Simulation summary

Crystal; Symmetry; Method; Volume [A^3/atom]
C1 N1 Ni6 Zn2; P4/mmm, #123; r²SCAN; 10.4
Ge1 Hf1 Rh2; Cmcm, #63; r²SCAN; 15.8
Ir5 La12 Ni2; C2/m, #12; r²SCAN; 29.2
C7H20ClO2PSi2; P-1, #2; r2SCAN+rVV10; 9.7
Ba1 In2 Sn2; I4/mmm, #139; r²SCAN; 31.4
SrMgIn; C2/m; r²SCAN; 30.9
Ge2 La1 Sr1; Pmc21, #26; r²SCAN; 27.7
Al1 Ga1 Rh1; I4mm, #107; r²SCAN; 14.0
Ag1 Ru1 Zr2; P4/mmm, #123; r²SCAN; 18.8
Mn1 Pa2 S4 Se1; C2/m, #12; r²SCAN; 21.1
Ag1 Mg8 Zn2; C2/m, #12; r²SCAN; 19.9
ordered Sr1.5Ca3.5Pd2; C2/m, #12; r²SCAN; 31.5
Ca1 Mg1 Sr1; P4/nmm, #129; r²SCAN; 41.4
Cl6 K2 Mg1 Pb1; P21/c, #14; r2SCAN+rVV10; 27.1
FrK2I3; P-3m1; r2SCAN+rVV10; 48.0
Ga3 Ge2 La3 Zn1; P-62m, #189; r²SCAN; 23.0
Ag2 Fe2 Mn1 O12 P3; C2/c, #15; r2SCAN+U; 11.4
ScRh4ZnGa2; P4/mmm; r²SCAN; 14.0
In1 Se6 Sn5; C2/m, #12; r2SCAN+rVV10; 26.5
Cs3CeY2S6; C2/m; r2SCAN+rVV10; 29.6
NaZnSc(SO4)3; R3c; r²SCAN; 13.3
Ag2AsSe5; P1; r2SCAN+rVV10; 27.4
Ag3 La1; Pmmn, #59; r²SCAN; 22.8
ordered SnTe0.75S0.25; R-3m, #166; r2SCAN+rVV10; 29.6